Simulation summary

Crystal & Symmetry & Theory & Plasma frequency [eV] & Rms Fermi velocity [×10⁵ m/s] & Resistivity times mean free path [×10⁻¹⁶ Ω m²] & Lowest plasma frequency [eV] & Highest plasma frequency [eV] & Resistivity times mean free path along best axis [×10⁻¹⁶ Ω m²] \\
\hline
W3MoCr4 & P4/mmm & r2SCAN & 5.27 & 5.61 & 10.5 & 5.06 & 5.38 & 10.3 \\
ZrTi$_{4}$Ru$_{5}$ & P4/mmm & r2SCAN & 4.37 & 6.78 & 17.9 & 4.06 & 4.52 & 17.1 \\
Cu$_{2}$AgAu$_{2}$Zn$_{2}$ & C2/m & r2SCAN & 7.48 & 11.5 & 10.5 & 6.59 & 8.08 & 9.20 \\
TaNb$_{6}$Mo$_{3}$ & P2$_{1}$/m & r2SCAN & 5.49 & 4.59 & 8.33 & 5.45 & 5.56 & 8.05 \\
Fe$_{3}$Pd$_{12}$Ga & P4/mmm & r2SCAN & 3.90 & 4.10 & 17.1 & 3.70 & 3.99 & 15.9 \\
Sr$_{2}$Ag$_{3}$InSn$_{4}$ & P$\bar{4}$m2 & r2SCAN & 4.19 & 8.10 & 25.0 & 1.62 & 5.00 & 18.0 \\
CaIr$_{4}$In$_{2}$Sn$_{4}$ & I$\bar{4}$2m & r2SCAN & 0.37 & 1.60 & 666 & 0.34 & 0.40 & 494 \\
Mg$_{5}$GaSn & P4/mmm & r2SCAN & 4.63 & 8.23 & 20.1 & 4.51 & 4.69 & 19.3 \\
CsSn$_{4}$O$_{8}$ & I4/m & r2SCAN & 2.47 & 6.05 & 51.6 & 1.89 & 3.33 & 30.7 \\
BaMg$_{2}$Si$_{2}$ & I4/mmm & r2SCAN & 1.96 & 4.86 & 64.7 & 1.67 & 2.09 & 59.8 \\
Ta11Nb & Cmmm & r2SCAN & 7.56 & 5.66 & 5.18 & 7.16 & 8.20 & 4.38 \\
La$_{2}$Ni$_{3}$Ga$_{6}$ & P$\bar{6}$2m & r2SCAN & 3.46 & 4.13 & 17.7 & 2.90 & 4.38 & 10.2 \\